Computed values

crystal	functional	closest Mn···O distance to the leaving ligand in the undissociated reactant [Å]	longest Mn-O contact to the leaving ligand before dissociation, in the reactant [Å]	summed Wiberg-Mayer bond order to the departing ligand	QTAIM charge of the leaving ligand in the reactant [e]	electronic dissociation energy to frozen fragments [kJ/mol]
gas-phase reaction Mn(OAc)2 → Mn(OAc) + OAc	PBE0-D3(BJ)	2.086	2.090	0.53	-0.75	471